{"formula": "(101) W2TcIr surface", "sg": "Pmm2", "xc": "DFT-r2SCAN", "surface energy [J/m2]": 2.80}